compound & space group & system & theory & remark & result \\
\hline
AuNO$_3$ & No. 63 & - & HSE06 hybrid DFT & - & theoretical E$_g$ 1.91 eV \\
ScZrMn3Co & Cmc21 & - & r2SCAN meta-GGA & - & ΔE$_f$ -0.17 eV atom⁻¹ \\
As$_3$LaLi$_6$ (0001) surface & No. 166 & - & r2SCAN meta-GGA & may be polar & γ$_{surf}$ 0.81 J/m2 \\
Mg2Al2O5 & C2/m & - & r2SCAN meta-GGA & - & average volume per atom 9.3 Å^3/atom \\
InZn$_3$ & No. 147 & NM calculation & r2SCAN meta-GGA & - & ΔE$_f$ 0.04 eV atom⁻¹ \\
CoNiSe$_4$ & No. 62 & - & r2SCAN meta-GGA & - & ΔE$_f$ -0.29 eV atom⁻¹ \\
BGeO$_5$Sc & No. 15 & - & r²SCAN+rVV10 & - & ΔE$_f$ -2.74 eV atom⁻¹ \\
Ge$_2$S$_5$Tl$_2$ & No. 15 & gap: HSE06, wavelength: 589, thickness: 500 & r²SCAN with independent particles and HSE06's gap & - & spread of the absorption onset energy E$_{onset}$ between polarisations 0.10 eV; abs. coeff. (589 nm) 0.00 per μm; photovoltaic efficiency limit for an absorber thickness of 500 nm 3.1 %; high-frequency dielectric constant ε$_∞$ in the independent-particle approximation 5.78; Abbe number (ν$_d$) 11.3 \\
B$_2$Mg$_3$Te$_6$ & No. 167 & - & HSE06 hybrid DFT & - & theoretical E$_g$ 1.55 eV \\
Ba$_2$Fe$_3$O$_8$ & No. 23 & transition: Néel & HSE06 fit to orders, Monte Carlo & - & Néel temperature from HSE06 energy mapping 707 K \\
FeNi2Au & P-1 & - & r2SCAN meta-GGA & - & maximum on-site magnetic moment 3.37 μB; magnetization 1.05 T; magnitude of the spin polarization at the Fermi level 47 %; energy gain of the FM state over the most stable alternative spin configuration 13 meV per magnetic atom \\
Ni3Pa2O8 & C2/m & - & r²SCAN+U & - & magnetic moment per atom 0.00 μB per atom \\